Calculated properties

Formula & Symmetry & Case & Functional & Remark & Result \\
\hline
baddeleyite-type hafnium oxide & - & Zr–La defect pair (Zr$_{\mathrm{Hf}}$–La$_{\mathrm{Hf}}$), charge +1, spin 1, about C1 symmetry, nucleus: O with 1 Zr at 2.09 Å, 2 Hf at 2.11 to 2.25 Å and 1 O at 2.29 Å, 2.29 Å from the atom with the most spin & r2SCAN on HSE06 geometries & in a test radical the isotropic part was over 25% off the all-electron value & a$_{iso}$(¹⁷O) -34.4 MHz; A$_{dip}$(¹⁷O) (A∥ = A$_{iso}$ + 2A_dip) -32.5 MHz \\
alpha-Al2O3 & R-3c & Cl on O's site next to Si on Al's site, charge +1, spin 1/2, about C1 symmetry, nucleus: O with 1 Si at 1.68 Å and 3 Al at 1.88 to 2.12 Å, 1.68 Å from the atom with the most spin & r2SCAN on HSE06 geometries & this charge is never the stable one; in a test radical the isotropic part was over 25% off the all-electron value & a$_{iso}$(¹⁷O) -94.2 MHz; A$_{dip}$(¹⁷O) (A∥ = A$_{iso}$ + 2A_dip) -8.40 MHz \\
baddeleyite (zirconia) & - & Ni dopant on a Zr site, charge -2, spin 1, about C1 symmetry, nucleus: O with 3 Zr at 2.10 to 2.22 Å and 1 Ni at 2.27 Å, 2.27 Å from the atom with the most spin & PBEsol on HSE06 geometries & - & a$_{iso}$(¹⁷O) -12.0 MHz; A$_{dip}$(¹⁷O) (A∥ = A$_{iso}$ + 2A_dip) -3.99 MHz; quadrupolar coupling constant χ of oxygen-17 -0.86 MHz; spin density integrated over the atom's Voronoi cell 0.043 electrons \\